Computed values

PBEsol on r²SCAN geometries gives the recoil ejection of F from the surface of H-terminated Si(100)-(2×1) (initially one H per dimer atom) with 0.8 H atoms per nm² replaced by F (kick along the outward normal to the F atom, which has 1 F-Si bond to the surface and is outermost, 1.18 nm² cell at 0 K) (remark: the same calculation in r2SCAN missed its lab check on differences between elements' cohesive energies) a frozen-geometry removal energy E_rem of neutral F of 6.19 eV.
r²SCAN+rVV10 on r²SCAN geometries gives the recoil ejection of F from the surface of α-cristobalite SiO2(101) surface with 4.9 F atoms per nm² (kick along the outward normal to the F atom, which has 1 F-Si bond to the surface and is outermost, 1.63 nm² cell at 0 K) (remark: not checked against measurements) a frozen-geometry removal energy E_rem of neutral F of 7.10 eV.
r²SCAN+rVV10 on r²SCAN geometries gives the recoil ejection of Cl from the surface of (100)-oriented copper with 1.0 × 10¹⁴ chlorine atoms/cm² added to its bare surface (kick along the outward normal to the Cl atom, which has 4 Cl-Cu bonds to the surface and is outermost, 1.01 nm² cell at 0 K) (remark: the same calculation in r2SCAN missed its lab check on differences between elements' cohesive energies) a frozen-geometry removal energy E_rem of neutral Cl of 3.78 eV.
DFT-r2SCAN gives the recoil ejection of OH from the surface of Si0.5Ge0.5(100), with OH on each dimer's Si and H on its Ge, on alternate sides of the row (kick along the outward normal to the group OH as a whole, which has 1 O-Si bond to the surface and whose O lies 0.57 Å below the highest atom, 1.22 nm² cell at 0 K) (remark: not checked against measurements) a rigid separation energy of neutral OH from the surface (no atoms relaxed) of 4.72 eV.